formula & symmetry & system & functional & remark & E$_{surf}$ [J/m^2] \\
\hline
Bi$_{3}$AsSe$_{3}$ & P2$_{1}$/m & (010) slab, film 4.2 angstroms in thickness & MACE-MPA-0+D3(BJ) (machine-learned potential) & - & 0.41 \\
digallium tetraiodide (GaI$_{2}$) & C2 & (100) slab, film 12.4 angstroms in thickness & HSE12s & doubtful: it includes the strain energy of another functional's geometry & 0.03 \\
Zr$_{2}$Sr$_{2}$Sb$_{2}$OF$_{2}$ & I4/mmm & (100) slab, film 8.6 angstroms in thickness & BLYP & doubtful: it includes the strain energy of another functional's geometry & 0.84 \\
ordered Sn$_{0.8}$Ge$_{0.2}$Se & I4 & (100) slab, film 13.9 angstroms in thickness & HISS & doubtful: it includes the strain energy of another functional's geometry & 0.16 \\
Ag$_{2}$BeI$_{4}$ & I$\bar{4}$2m & (101) slab, film 5.6 angstroms in thickness & LDA & doubtful: it includes the strain energy of another functional's geometry & 0.19 \\
AuV$_{4}$SiC$_{2}$ & P$\bar{6}$m2 & (11$\bar{2}$0) slab, film 4.4 angstroms in thickness & r2SCAN+SOC & doubtful: it includes the strain energy of another functional's geometry & 2.49 \\
WSi$_{3}$C$_{4}$ & Cm & (010) slab, film 6.2 angstroms in thickness & PBEsol & - & 2.21 \\
PdHfSi & P2$_{1}$/m & (010) slab, film 7.8 angstroms in thickness & r2SCAN & - & 2.34 \\